Calculated properties

Formula & Symmetry & System & Functional & Remark & Result \\
\hline
BaLa$_{2}$O$_{2}$F$_{4}$ & I4/mmm, no. 139 & - & r2SCAN & - & electronic part of the relative permittivity at the r²SCAN level 3.00 \\
Cs$_{5}$Ca$_{2}$Sn$_{2}$Cl$_{13}$ & I4mm, no. 107 & - & HSE06 & - & calculated bandgap 1.6 eV \\
Gd$_{5}$Ru$_{2}$P$_{5}$ & I4/mmm, no. 139 & - & r2SCAN & - & ΔH$_{f}$ -1.4 eV atom⁻¹ \\
ReGaSi & P4/nmm & - & r2SCAN & - & ρ 11.56 g/cc; energy above the convex hull of competing phases -43 meV per atom; cohesive energy 5.34 eV atom⁻¹ \\
V$_{3}$AlN & Cmcm, no. 63 & - & r2SCAN & - & V/N 12 Å3/atom \\
DyNiB$_{4}$ & Pbam, no. 55 & H$_{i}$ & r2SCAN & 4f moments left out & binding energy E$_{b}$ of one inserted H atom -0.96 eV; partial atomic volume of a single added H atom 2.4 Å³; change in total cell magnetisation on addition of one hydrogen atom 0.00 Bohr magnetons \\
Sr$_{2}$CuNiN$_{2}$ & P2$_{1}$/m, no. 11 & - & r2SCAN & - & ρ 4.98 g/cc; energy above the convex hull of competing phases 42 meV per atom; cohesive energy 4.18 eV atom⁻¹ \\
HfO$_{2}$ with 4-fold coordinated nitrogen next to niobium and silicon for Δμ(O) = −3.35 eV & - & - & HSE06 & Fermi level 2 eV below the conduction edge & formation energy 1.95 eV \\
Pd$_{3}$AuH$_{2}$ & Cmmm, no. 65 & - & r²SCAN+rVV10 & - & net magnetic moment μ 0.0 μB per atom \\
SnBiAsSe & F-43m & - & a learned potential, which relaxed it where DFT didn't & - & average atomic volume at the MLIP-relaxed geometry 26.20 Å3/atom; MLIP formation energy of the MLIP-relaxed structure -0.191 eV atom⁻¹; energy relative to competing phases after MLIP-only relaxation 65 meV per atom \\
−1%-strained Pt/Ru(0001) surface at 10000 Pa and 25 °C & - & - & PBE & - & minimum site-exchange energy with the second layer 0.52 eV; energy barrier for O + H 0.66 eV; common logarithm of the cleaning duration in seconds -2.05 \\
LiNbOCl4 & C2 & (001) surface & band alignment in G0W0 (on r²SCAN's bands) & - & G0W0 ionization potential 10.12 eV; EA (G0W0, most stable surface) 5.40 eV \\